| crystal | space group | method | result |
|---|---|---|---|
| KNa₂PtO₂ | Pnnm | r²SCAN | electron mass (along a) 19 m_e; electron mass (along b) 20 m_e; electron mass (along c) 48 m_e |
| YOF | Fddd | r²SCAN | electron mass (along a) 0.55 m_e; electron mass (along c) 0.60 m_e; electron mass (along b) 0.61 m_e |
| V₃O₄F₂ | P1 | r²SCAN+U | electron mass (at 20° from [1−10]) 1.2 m_e; electron mass (at 7° from [01−1]) 5.1 m_e; electron mass (at 19° from [111]) 17 m_e |
| TlAlSn₂F₈ | P-1 | r²SCAN | electron mass (at 15° from [110]) 0.57 m_e; electron mass (at 5° from [1−10]) 2.3 m_e; electron mass (at 7° from the normal to the ab plane) 7.1 m_e |